Calculated properties

Within GGA-PBEsol, Ti₂Se₃(101̄1) (R3̄c) (5.2 Å thin film) is found to have a surface energy of 0.59 J/m².
barium zincate(100) (Pna2₁) (12.6 Å thin film) was studied in DFT-LDA (remark: doubtful: it includes the strain energy of another functional's geometry), where its surface energy equals 0.65 J/m².
Within EAM (force field), CoNiCu₄(112̄0) (P3m1) (5.0 Å thin film) is found to have a surface energy of 1.86 J/m².
Within r²SCAN, LaRhGa(101̄0) (P6̄2m) (18.4 Å thin film) is found to have a surface energy of 1.11 J/m².
Within BLYP, YPdAs₂(100) (P4/nmm) (12.0 Å thin film) (remark: doubtful: it includes the strain energy of another functional's geometry) is found to have a surface energy of 0.68 J/m².
The (100) surface of SrScAgTe3 (P21/m) (16.2 Å film) was studied in r²SCAN, where its surface energy equals 0.56 J/m².
YMn₂Si₂(100) (I4/mmm) (3.8 Å thin film) was studied in GGA-PBEsol, where its surface energy equals 2.28 J/m².
Within HSE, Ba₃Cu₂Si₄(001) (C2/m) (8.7 Å thin film) (remark: doubtful: it includes the strain energy of another functional's geometry) is found to have a surface energy of 0.94 J/m².
Co₃Si(111) (Pm3̄m) (11.9 Å thin film) was studied in GGA-PBEsol, where its surface energy equals 2.21 J/m².
Within r2SCAN+SOC, SrAs(112̄0) (P6̄m2) (9.6 Å thin film) (remark: doubtful: it includes the strain energy of another functional's geometry) is found to have a surface energy of 0.83 J/m².
Within HSE, La₂RhSn₄(010) (Amm2) (9.2 Å thin film) (remark: doubtful: it includes the strain energy of another functional's geometry) is found to have a surface energy of 1.05 J/m².
Within PET-MAD-S 1.6 (machine-learned potential), the (110) surface of MgY2Sc (P4/mmm) (7.4 Å film) is found to have a surface energy of 1.05 J/m².
bismuth pyrotitanate(110) (C2/m) (5.6 Å thin film) was studied in DFT-LDA (remark: doubtful: it includes the strain energy of another functional's geometry), where its surface energy equals 0.92 J/m².
The (10-10) surface of Ag5Al (P-3m1) (10.0 Å film) was studied in PET-OMat-S (machine-learned potential), where its surface energy equals 0.78 J/m².
RhAu₄(100) (I4/m) (9.5 Å thin film) was studied in r²SCAN, where its surface energy equals 1.52 J/m².
Within HSE, the (100) surface of Pd3Sn (I4/mmm) (4.1 Å film) (remark: doubtful: it includes the strain energy of another functional's geometry) is found to have a surface energy of 1.32 J/m².
The (110) surface of Mn2AlSi (P4/mmm) (8.1 Å film) was studied in HISS (remark: doubtful: it includes the strain energy of another functional's geometry), where its surface energy equals -0.11 J/m².
Within HSE, Cu₈P(100) (I4/mmm) (7.6 Å thin film) (remark: doubtful: it includes the strain energy of another functional's geometry) is found to have a surface energy of 1.25 J/m².
La₂FeSnO₆(112̄0) (R3̄) (5.8 Å thin film) was studied in r²SCAN (remark: not the ground state), where its surface energy equals 0.96 J/m².
Within mBEEF, ScAl₂(112̄0) (P6/mmm) (11.1 Å thin film) (remark: doubtful: it includes the strain energy of another functional's geometry) is found to have a surface energy of 1.28 J/m².
Within r²SCAN, CaAuBiSe₃(010) (P2₁/m) (8.1 Å thin film) (remark: doubtful: it includes the strain energy of another functional's geometry) is found to have a surface energy of 0.41 J/m².
Ag₂HgGeS₃Se(010) (Cm) (7.9 Å thin film) was studied in rMS-RPBEl (remark: doubtful: it includes the strain energy of another functional's geometry), where its surface energy equals 0.07 J/m².
Within r²SCAN, GeSc₂Te₄(100) (I4̄m2) (8.7 Å thin film) is found to have a surface energy of 0.30 J/m².
Within DFT-LDA, Cu₅Zn₂Al(100) (I4/mmm) (3.7 Å thin film) (remark: doubtful: it includes the strain energy of another functional's geometry) is found to have a surface energy of 2.12 J/m².
Within HSE, Gd₂AgZn(110) (P4/mmm) (7.6 Å thin film) (remark: doubtful: it includes the strain energy of another functional's geometry) is found to have a surface energy of 1.03 J/m².
The (110) surface of Al2PAs (I-42d) (5.9 Å film) was studied in HSE, where its surface energy equals 0.96 J/m².
Within SOGGA, the (110) surface of Ba4Mg5La (P4/mmm) (5.9 Å film) (remark: doubtful: it includes the strain energy of another functional's geometry) is found to have a surface energy of 0.53 J/m².
The (010) surface of TaV4Ga3 (Immm) (10.3 Å film) was studied in PET-OMat-S (machine-learned potential), where its surface energy equals 2.21 J/m².
SnTe₃(100) (P4/nmm) (4.4 Å thin film) was studied in HSE (remark: doubtful: it includes the strain energy of another functional's geometry), where its surface energy equals 0.17 J/m².
Within GGA-PBEsol, the (010) surface of CaNiAl (Pbcm) (7.5 Å film) is found to have a surface energy of 1.47 J/m².
Within GAM, Cu₂ZnSnSeTe₃(010) (Cm) (12.7 Å thin film) (remark: doubtful: it includes the strain energy of another functional's geometry) is found to have a surface energy of 0.37 J/m².
The (100) surface of InAlS2 (I4/mcm) (11.7 Å film) was studied in SCAN+rVV10 (remark: doubtful: it includes the strain energy of another functional's geometry), where its surface energy equals 0.27 J/m².